crystal & system & theory & calculated band gap [eV] & lab value \\
\hline
GeBi2Se2Te2 & sheet, +2% uniaxial strain in its plane, at right angles to a shortest lattice vector & PW91 & 0.00 & - \\
rutile MnF$_{2}$ & - & PBE+U & 3.62 & band gap 9.0 eV (rutile) \\